Q: What does EAM (force field) give for Ni8Co4Fe (space group No. 12)?
A: The bulk modulus B0 is 174 GPa.

Task: estimate the DFT (PBEsol) result for a neutral silver-site vacancy (next to 12 Ag) in Ag7Cr (space group No. 225) (in the chromium-rich limit, using a cell of 32 atoms).
Answer: ΔEf 1.21 eV